First-principles data

- tetragonal PbAl₂ZrO₆ (P4/mmm): DFT (r2SCAN) me* 0.75 m_e
- orthorhombic Ta₂O₅ (Cmmm), under biaxial strain of +0.5% in the (100) plane: PBE+rVV10L (remark: doubtful) me* 0.41 m_e
- tetragonal ordered Sn₀.₁Si₀.₄Ge₀.₅ (I4̄), ε_[001] = -1.6%, uniaxial: DFT (LDA) me* 0.26 m_e
- Sc2YAlO6 (P-6m2): DFT (r2SCAN) me* 0.63 m_e